Computed values

tetragonal strontium titanate, H_i defect, charge +1, atom: Sr with 1 H at 2.43 Å and 12 O at 2.57 to 3.03 Å, 2.4 Å from the defect
functional: r2SCAN ΔSCF
remark: such values missed their lab check, which had only other elements
Sr 3d XPS chemical shift relative to the defect-free host: -0.06 eV
initial-state term of ΔE_B(Sr 3d) (defective minus perfect crystal): -0.03 eV
final-state relaxation contribution to the Sr 3d BE shift from the perfect-lattice value: -0.03 eV